Computed values

Q: What does r2SCAN give for orthorhombic YRhSi2 (space group Cmcm, #63)?
A: The G is 42.2 GPa, the elastic modulus is 114 GPa, the Poisson's ratio (μ) is 0.36, the density is 5.83 g/cm3, the bulk modulus B is 131 GPa and the universal anisotropy factor A_U is 0.32.

Task: estimate the r²SCAN+rVV10 result for orthorhombic AgGa4Te7 (space group Pmn21, #31).
Answer: magnetization M 0.00 Bohr magnetons per atom

Task: estimate the r2SCAN result for cubic ZrTaRu2 (space group Fm-3m, #225).
Answer: reflectance at a wavelength of 450 nm 53 %, reflectance at a wavelength of 550 nm 51 %, reflectance at a wavelength of 633 nm 47 % and reflectance at a wavelength of 650 nm 46 %

Q: What does r2SCAN give for orthorhombic Zr6FeCo (space group Amm2, #38)?
A: The elastic modulus c44 is 40.5 GPa, the elastic modulus c55 is 32.3 GPa and the elastic modulus c66 is 42.2 GPa.